First-principles data

## NiH3IO6·6H2O (Pc)
r2SCAN+rVV10 results
Ni atomic magnetic moment μ(Ni): 1.70 Bohr magnetons

## CaSn2 (Cmmm, No. 65)
r²SCAN results
mean Bader basin volume V_Bader of Ca: 14.8 Å³
mean Bader basin volume V_Bader of Sn: 33.2 Å³